Simulation summary

Crystal  Symmetry  Theory  Electronic permittivity by r2SCAN  observed
SrPtH4  Immm  DFT-r2SCAN  4.94  -
monoclinic NaCdBS₃  No. 9  DFT-r2SCAN  4.76  -
monoclinic KAsS₂  No. 15  DFT-r2SCAN  5.17  -
tetragonal CdBeSe₂  No. 122  DFT-r2SCAN  6.15  -
chalcopyrite ZnSnP₂  -  DFT-r2SCAN  10.53  electronic permittivity 8.08 (chalcopyrite, 300 K)
rhombohedral MgCd₃Ge₂Te₃Se₃  No. 160  DFT-r2SCAN  12.01  -
monoclinic KNbO₃  No. 9  DFT-r2SCAN  4.35  KNbO3 (Amm2): electronic permittivity 4.69
pyrochlore Y₂Ti₂O₇  -  DFT-r2SCAN  5.38  -
trigonal ZnHfN₂  No. 156  DFT-r2SCAN  7.47  -
MgHfSb2O8  Cmmm  DFT-r2SCAN  3.93  -
orthorhombic MgBeSiO₄  No. 62  DFT-r2SCAN  2.91  -
LiHgTaS4  I-4  DFT-r2SCAN  6.11  -
hexagonal Mg₂W₃O₈  No. 186  DFT-r2SCAN  5.11  -
Ga3AsS3  R3m  DFT-r2SCAN  7.41  -
NaLiV2Mo2O12  Cm  DFT-r2SCAN  4.21  -
ScSb3Te6  R-3m  DFT-r2SCAN  20.68  -
monoclinic K₂Ti₂O₅  No. 12  DFT-r2SCAN  3.34  -
lime (CaO)  -  DFT-r2SCAN  3.52  electronic permittivity 3.3 (rock-salt)
PbGeTeSe  R3m  DFT-r2SCAN  22.81  -
tetragonal NaInGeSe₄  No. 82  DFT-r2SCAN  5.88  -
cubic ThRu₄Sb₁₂  No. 204  DFT-r2SCAN  26.37  -
rhombohedral K₂TaSbO₆  No. 146  DFT-r2SCAN  3.26  -
monoclinic NaVCl₆  No. 15  DFT-r2SCAN  5.91  -
BeSiB2O6  Fdd2  DFT-r2SCAN  2.90  -